Calculated properties

gallium aluminum nitride GaAl2N3 (Cc), Al antisite on the Ga site, in the growth regime where the defect forms most readily
functional: r²SCAN with HSE06 band edges
formation energy with Fermi level at valence band top (charge 0): -0.01 eV

indium gallium aluminum antimonide InGaAlSb3 (Imm2), Ga antisite on the In site, in the growth regime where the defect forms most readily
functional: r²SCAN+rVV10 with HSE06 band edges
formation energy with Fermi level at valence band top (charge 0): 0.01 eV
formation energy with Fermi level at valence band top (charge -1): 1.67 eV

rhodium diarsenide (RhAs2) (P21/c), C on the As site, 4e (0.16, 0.13, 0.82), under optimal growth conditions for forming this defect
functional: r²SCAN with HSE06 band edges
formation energy with Fermi level at valence band top (charge 0): 3.65 eV
formation energy with Fermi level at valence band top (charge -1): 3.66 eV

La2O2Te (I4/mmm), O vacancy, in the growth that favours it most
functional: r²SCAN with HSE06 band edges
remark: further charges may be stable
formation energy with Fermi level at valence band top (charge +2): -2.62 eV
formation energy with Fermi level at valence band top (charge +1): -1.69 eV
formation energy with Fermi level at valence band top (charge 0): 0.37 eV

celestine (strontium sulfate) (Pnma), H in an interstitial position, in the growth regime where the defect forms most readily
functional: r²SCAN with HSE06 band edges
formation energy with Fermi level at valence band top (charge +1): -1.79 eV
formation energy with Fermi level at valence band top (charge 0): 3.36 eV
formation energy with Fermi level at valence band top (charge -1): 6.66 eV

BaRh2Ge4S6 (Pbca), vacant S site, 8c site at fractional coordinates (0.0, 0.55, 0.0), growth optimized for forming this defect
functional: r²SCAN with HSE06 band edges
formation energy with Fermi level at valence band top (charge +2): 0.01 eV
formation energy with Fermi level at valence band top (charge +1): 0.61 eV
formation energy with Fermi level at valence band top (charge 0): 1.31 eV
formation energy with Fermi level at valence band top (charge -1): 3.23 eV
formation energy with Fermi level at valence band top (charge -2): 4.40 eV

scandium aluminum nitride ScAl3N4 (Cm), Mg on the Al site, Wyckoff site 2a, (x, y, z) = (0.24, 0, 0.9), atomic chemical potentials minimizing the defect formation energy
functional: r²SCAN with HSE06 band edges
formation energy with Fermi level at valence band top (charge +1): 2.53 eV
formation energy with Fermi level at valence band top (charge 0): 1.66 eV
formation energy with Fermi level at valence band top (charge -1): 2.76 eV

ordered inverse spinel zinc orthotitanate, Al on the Zn site, Wyckoff site 4a, (x, y, z) = (0, 0.24, 0), atomic chemical potentials minimizing the defect formation energy
functional: r²SCAN with HSE06 band edges
remark: further charges may be stable
formation energy with Fermi level at valence band top (charge +1): -3.12 eV
formation energy with Fermi level at valence band top (charge 0): 0.43 eV